Computed values

| crystal | symmetry | theory | formation energy [eV/atom] |
|---|---|---|---|
| tetragonal In₆ScY | P4/mmm | GGA-PBEsol | -0.37 |
| rhombohedral AuSr₂O₂Br | R3̄m | r2SCAN+D3(BJ) | -2.29 |